tetragonal Li2EuHfF8 in I-4, #82 by r2SCAN+SOC => spin magnetisation 0.56 T
cuprokalininite (CuCr2S4) by r2SCAN+SOC => spin magnetisation 0.50 T; vs observed: saturation moment per atom 0.654 μB (spinel, 4 K)